Calculated properties

optB88-vdW//rev-vdW-DF2 gives *ZnI2 → *ZnI + *I over Mo(110) (remark: the same calculation in rev-vdW-DF2 missed its lab check; a bond is so stretched that an adsorbate may be little more than its pieces) an activation energy from the adsorbed reactant of 0.02 eV.
optB88-vdW//rev-vdW-DF2 predicts that Ir(CH2CHCH2)(CO)3(a) → Ir(CH2CHCH)(CO)3(a) + H(a) on the Ir(211) surface with a preadsorbed oxygen density of 7.7 atoms/nm² (1.82 nm² cell) (remark: the same calculation in rev-vdW-DF2 missed its lab check on clean surfaces' barriers; an adsorbed state may be short-lived; it may split as it lands; a lower path, on which other bonds change too, may exist; the path may rise further; only an estimate, as no saddle converged) has an activation energy from the adsorbed reactant of 0.96 eV.
RPBE//rev-vdW-DF2 predicts that the reaction Ni(CH2CHCH2)(Cp)* → Ni(CH2CHCH2)* + (Cp)* on Ni/Si-terminated NiSi(111) precovered with 2.6 N(CH3)2 per nm² (1.16 nm² cell) (remark: the layer rearranges into a higher form than its reference, and a lower one may exist; the barrier may be too high, as the path starts above the reactants' lowest state; the reactant is unbound in this method, so this means little) has an activation energy from the adsorbed reactant of 0.74 eV.
rev-vdW-DF2 predicts that the reaction CH3OH* → CH3* + OH* on Ru(10-15) precovered with 1.2 dmbd per nm² (1.69 nm² cell, dmbd: 2,3-dimethylbutadiene) (remark: this method missed its lab check on clean surfaces' barriers) has an activation energy from the adsorbed reactant of 1.28 eV, an Ea of the reverse step, with the products adsorbed apart as the reference of 2.76 eV and a transition-state energy relative to the gas-phase reactant of 0.33 eV.
optB88-vdW//rev-vdW-DF2 predicts that the reaction Rh(EtCp)* → Rh(cyclo[C(CHCH3)CHCHCHCH])* + H* on Rh(100) (remark: the same calculation in rev-vdW-DF2 missed its lab check) has an activation energy from the adsorbed reactant of 0.88 eV.
RPBE//rev-vdW-DF2 gives CH3NHCH2CH2N(CH3)CH3* → CH3N(CH3)CH2CH2NCH3* + H* on the Al-terminated Ni2Al3(10-11) surface an activation energy from the adsorbed reactant of 0.76 eV and a transition-state energy relative to the gas-phase reactant of 0.26 eV.
r2SCAN+rVV10//rev-vdW-DF2 gives CH2NH2* → CHNH2* + H* on the Al-terminated NiAl(100) surface (remark: the same calculation in rev-vdW-DF2 missed its lab check) an activation energy from the adsorbed reactant of 1.66 eV.